Computed values

DFT-r2SCAN predicts that trigonal CN2Zr3 (P-3m1) has a lowest principal value of ρ_e-ph at 300 K from the r2SCAN functional of 15.77 μΩ·cm. DFT-r2SCAN predicts that Au5Cd (P-62m) has a lowest principal value of ρ_e-ph at 300 K from the r2SCAN functional of 5.06 μΩ·cm, a r2SCAN electrical resistivity anisotropy ratio (max/min) of 1.16, an electrical resistivity due to phonon scattering at 77 K, calculated with Ziman's formula and the r2SCAN functional of 1.25 μΩ·cm, a r2SCAN relative temperature coefficient of the electron-phonon resistivity, d(ln ρ)/dT, at 300 K of 0.34 % per K, a Drude mean free time of electrons at 300 K from the r2SCAN functional of 12.9 fs and a plasma energy ħω_p (r2SCAN) of 8.25 eV. DFT-r2SCAN gives cubic LuPd3 (Pm-3m) a lowest principal value of ρ_e-ph at 300 K from the r2SCAN functional of 8.69 μΩ·cm. DFT-r2SCAN predicts that trigonal BClHf (P-3m1) has a lowest principal value of ρ_e-ph at 300 K from the r2SCAN functional of 21.05 μΩ·cm, a r2SCAN electrical resistivity anisotropy ratio (max/min) of 123.31, an electrical resistivity due to phonon scattering at 77 K, calculated with Ziman's formula and the r2SCAN functional of 4.05 μΩ·cm, a phonon-limited TCR at 300 K of 0.42 % per K, a Drude mean free time of electrons at 300 K from the r2SCAN functional of 12.9 fs and a plasma energy ħω_p (r2SCAN) of 3.48 eV. DFT-r2SCAN gives hexagonal titanium monoarsenide (P63/mmc) a lowest principal value of ρ_e-ph at 300 K from the r2SCAN functional of 33.20 μΩ·cm. DFT-r2SCAN predicts that tetragonal Ni2P2Rb (I4/mmm) has a lowest principal value of ρ_e-ph at 300 K from the r2SCAN functional of 19.39 μΩ·cm, a r2SCAN electrical resistivity anisotropy ratio (max/min) of 33.50, an electrical resistivity due to phonon scattering at 77 K, calculated with Ziman's formula and the r2SCAN functional of 4.68 μΩ·cm, a r2SCAN relative temperature coefficient of the electron-phonon resistivity, d(ln ρ)/dT, at 300 K of 0.367 % per K, a Drude mean free time of electrons at 300 K from the r2SCAN functional of 7.5 fs and a plasma energy ħω_p (r2SCAN) of 4.77 eV. DFT-r2SCAN gives rhombohedral H2LiPd (R-3m) a lowest principal value of ρ_e-ph at 300 K from the r2SCAN functional of 2.20 μΩ·cm, a r2SCAN electrical resistivity anisotropy ratio (max/min) of 19.67, an electrical resistivity due to phonon scattering at 77 K, calculated with Ziman's formula and the r2SCAN functional of 0.46 μΩ·cm, a r2SCAN relative temperature coefficient of the electron-phonon resistivity, d(ln ρ)/dT, at 300 K of 0.423 % per K, a Drude mean free time of electrons at 300 K from the r2SCAN functional of 65.5 fs and a plasma energy ħω_p (r2SCAN) of 4.81 eV. DFT-r2SCAN predicts that hexagonal BCSc (P-6m2) has a lowest principal value of ρ_e-ph at 300 K from the r2SCAN functional of 7.45 μΩ·cm, a r2SCAN electrical resistivity anisotropy ratio (max/min) of 1.03, an electrical resistivity due to phonon scattering at 77 K, calculated with Ziman's formula and the r2SCAN functional of 0.18 μΩ·cm, a r2SCAN relative temperature coefficient of the electron-phonon resistivity, d(ln ρ)/dT, at 300 K of 0.57 % per K, a Drude mean free time of electrons at 300 K from the r2SCAN functional of 39.7 fs and a plasma energy ħω_p (r2SCAN) of 4.03 eV. DFT-r2SCAN gives cubic AuBiMg (F-43m) a lowest principal value of ρ_e-ph at 300 K from the r2SCAN functional of 15.91 μΩ·cm, a r2SCAN electrical resistivity anisotropy ratio (max/min) of 1, an electrical resistivity due to phonon scattering at 77 K, calculated with Ziman's formula and the r2SCAN functional of 3.38 μΩ·cm, a r2SCAN relative temperature coefficient of the electron-phonon resistivity, d(ln ρ)/dT, at 300 K of 0.34 % per K, a Drude mean free time of electrons at 300 K from the r2SCAN functional of 17.9 fs and a plasma energy ħω_p (r2SCAN) of 4.15 eV. DFT-r2SCAN predicts that TiP-type zirconium monoarsenide has a lowest principal value of ρ_e-ph at 300 K from the r2SCAN functional of 32.29 μΩ·cm. DFT-r2SCAN gives ThPa3Co4Sn4 (P-43m) a lowest principal value of ρ_e-ph at 300 K from the r2SCAN functional of 220.98 μΩ·cm, a r2SCAN electrical resistivity anisotropy ratio (max/min) of 1, an electrical resistivity due to phonon scattering at 77 K, calculated with Ziman's formula and the r2SCAN functional of 49.83 μΩ·cm, a r2SCAN relative temperature coefficient of the electron-phonon resistivity, d(ln ρ)/dT, at 300 K of 0.34 % per K, a Drude mean free time of electrons at 300 K from the r2SCAN functional of 5.4 fs and a plasma energy ħω_p (r2SCAN) of 2.02 eV. DFT-r2SCAN predicts that hexagonal IrZn (P-6m2) has a lowest principal value of ρ_e-ph at 300 K from the r2SCAN functional of 4.52 μΩ·cm, a r2SCAN electrical resistivity anisotropy ratio (max/min) of 3.53, a resistivity due to phonon scattering at 77 K, calculated with Ziman's formula of 1.62 μΩ·cm, a r2SCAN relative temperature coefficient of the electron-phonon resistivity, d(ln ρ)/dT, at 300 K of 0.35 % per K, a Drude mean free time of electrons at 300 K from the r2SCAN functional of 10.9 fs and a plasma energy ħω_p (r2SCAN) of 7.20 eV. DFT-r2SCAN predicts that tetragonal BBeLi4Pt4 (P4/m) (remark: relaxed again into space group P4/m) has a lowest principal value of ρ_e-ph at 300 K from the r2SCAN functional of 6.44 μΩ·cm, a r2SCAN electrical resistivity anisotropy ratio (max/min) of 2.01, an electrical resistivity due to phonon scattering at 77 K, calculated with Ziman's formula and the r2SCAN functional of 1.47 μΩ·cm, a phonon-limited TCR at 300 K of 0.406 % per K, a Drude mean free time of electrons at 300 K from the r2SCAN functional of 42.8 fs and a plasma energy ħω_p (r2SCAN) of 3.44 eV. DFT-r2SCAN gives tetragonal BaCaLi4Pt4 (P4/mmm) a lowest principal value of ρ_e-ph at 300 K from the r2SCAN functional of 6.40 μΩ·cm, a r2SCAN electrical resistivity anisotropy ratio (max/min) of 3.27, an electrical resistivity due to phonon scattering at 77 K, calculated with Ziman's formula and the r2SCAN functional of 2.24 μΩ·cm, a r2SCAN relative temperature coefficient of the electron-phonon resistivity, d(ln ρ)/dT, at 300 K of 0.362 % per K, a Drude mean free time of electrons at 300 K from the r2SCAN functional of 20.1 fs and a plasma energy ħω_p (r2SCAN) of 4.52 eV. DFT-r2SCAN predicts that hexagonal Hf2PTe (P63/mmc) has a lowest principal value of ρ_e-ph at 300 K from the r2SCAN functional of 23.76 μΩ·cm, a r2SCAN electrical resistivity anisotropy ratio (max/min) of 2.2, an electrical resistivity due to phonon scattering at 77 K, calculated with Ziman's formula and the r2SCAN functional of 5.64 μΩ·cm, a r2SCAN relative temperature coefficient of the electron-phonon resistivity, d(ln ρ)/dT, at 300 K of 0.35 % per K, a Drude mean free time of electrons at 300 K from the r2SCAN functional of 9.6 fs and a plasma energy ħω_p (r2SCAN) of 4.20 eV. DFT-r2SCAN gives ScZrN2 (R-3m) a lowest principal value of ρ_e-ph at 300 K from the r2SCAN functional of 13.16 μΩ·cm, a r2SCAN electrical resistivity anisotropy ratio (max/min) of 1.07, an electrical resistivity due to phonon scattering at 77 K, calculated with Ziman's formula and the r2SCAN functional of 0.74 μΩ·cm, a phonon-limited TCR at 300 K of 0.48 % per K, a Drude mean free time of electrons at 300 K from the r2SCAN functional of 8.5 fs and a plasma energy ħω_p (r2SCAN) of 6.55 eV. DFT-r2SCAN gives cubic CdLi2Mg (Fm-3m) a lowest principal value of ρ_e-ph at 300 K from the r2SCAN functional of 8.09 μΩ·cm, a r2SCAN electrical resistivity anisotropy ratio (max/min) of 1, a resistivity due to phonon scattering at 77 K, calculated with Ziman's formula of 1.33 μΩ·cm, a r2SCAN relative temperature coefficient of the electron-phonon resistivity, d(ln ρ)/dT, at 300 K of 0.37 % per K, a Drude mean free time of electrons at 300 K from the r2SCAN functional of 11.0 fs and a plasma energy ħω_p (r2SCAN) of 7.42 eV. DFT-r2SCAN predicts that orthorhombic CS3Sc4 (Cmmm) has a lowest principal value of ρ_e-ph at 300 K from the r2SCAN functional of 25.65 μΩ·cm, a r2SCAN electrical resistivity anisotropy ratio (max/min) of 1.11, an electrical resistivity due to phonon scattering at 77 K, calculated with Ziman's formula and the r2SCAN functional of 2.19 μΩ·cm, a r2SCAN relative temperature coefficient of the electron-phonon resistivity, d(ln ρ)/dT, at 300 K of 0.417 % per K, a Drude mean free time of electrons at 300 K from the r2SCAN functional of 14.0 fs and a plasma energy ħω_p (r2SCAN) of 3.63 eV. DFT-r2SCAN gives Sc3ZrN4 (Pm-3m) a lowest principal value of ρ_e-ph at 300 K from the r2SCAN functional of 11.79 μΩ·cm, a r2SCAN electrical resistivity anisotropy ratio (max/min) of 1, an electrical resistivity due to phonon scattering at 77 K, calculated with Ziman's formula and the r2SCAN functional of 0.46 μΩ·cm, a r2SCAN relative temperature coefficient of the electron-phonon resistivity, d(ln ρ)/dT, at 300 K of 0.52 % per K, a Drude relaxation time at 300 K of 16.9 fs and a plasma energy ħω_p (r2SCAN) of 4.96 eV. DFT-r2SCAN predicts that hexagonal NSSc2 (P63/mmc) has a lowest principal value of ρ_e-ph at 300 K from the r2SCAN functional of 19.27 μΩ·cm, a r2SCAN electrical resistivity anisotropy ratio (max/min) of 8.29, a resistivity due to phonon scattering at 77 K, calculated with Ziman's formula of 1.38 μΩ·cm, a r2SCAN relative temperature coefficient of the electron-phonon resistivity, d(ln ρ)/dT, at 300 K of 0.45 % per K, a Drude mean free time of electrons at 300 K from the r2SCAN functional of 12.1 fs and a plasma energy ħω_p (r2SCAN) of 3.85 eV. DFT-r2SCAN gives D022-Ga3Ti a lowest principal value of ρ_e-ph at 300 K from the r2SCAN functional of 11.55 μΩ·cm, a r2SCAN electrical resistivity anisotropy ratio (max/min) of 1.11, an electrical resistivity due to phonon scattering at 77 K, calculated with Ziman's formula and the r2SCAN functional of 1.60 μΩ·cm, a r2SCAN relative temperature coefficient of the electron-phonon resistivity, d(ln ρ)/dT, at 300 K of 0.37 % per K, a Drude mean free time of electrons at 300 K from the r2SCAN functional of 17.6 fs and a plasma energy ħω_p (r2SCAN) of 4.83 eV. DFT-r2SCAN gives tetragonal BaPt2Zn2 (I4/mmm) a lowest principal value of ρ_e-ph at 300 K from the r2SCAN functional of 16.02 μΩ·cm, a r2SCAN electrical resistivity anisotropy ratio (max/min) of 1.23, an electrical resistivity due to phonon scattering at 77 K, calculated with Ziman's formula and the r2SCAN functional of 3.47 μΩ·cm, a r2SCAN relative temperature coefficient of the electron-phonon resistivity, d(ln ρ)/dT, at 300 K of 0.346 % per K, a Drude mean free time of electrons at 300 K from the r2SCAN functional of 15.5 fs and a plasma energy ħω_p (r2SCAN) of 4.29 eV. DFT-r2SCAN gives delta′-dititanium nitride (I41/amd) a lowest principal value of ρ_e-ph at 300 K from the r2SCAN functional of 34.96 μΩ·cm, a r2SCAN electrical resistivity anisotropy ratio (max/min) of 1.32, an electrical resistivity due to phonon scattering at 77 K, calculated with Ziman's formula and the r2SCAN functional of 3.95 μΩ·cm, a r2SCAN relative temperature coefficient of the electron-phonon resistivity, d(ln ρ)/dT, at 300 K of 0.419 % per K, a Drude mean free time of electrons at 300 K from the r2SCAN functional of 13.4 fs and a plasma energy ħω_p (r2SCAN) of 3.09 eV. DFT-r2SCAN predicts that rocksalt scandium monobismuthide (Fm-3m) has a lowest principal value of ρ_e-ph at 300 K from the r2SCAN functional of 19.58 μΩ·cm, a r2SCAN electrical resistivity anisotropy ratio (max/min) of 1, a resistivity due to phonon scattering at 77 K, calculated with Ziman's formula of 2.97 μΩ·cm, a r2SCAN relative temperature coefficient of the electron-phonon resistivity, d(ln ρ)/dT, at 300 K of 0.364 % per K, a Drude mean free time of electrons at 300 K from the r2SCAN functional of 40.7 fs and a plasma energy ħω_p (r2SCAN) of 2.48 eV.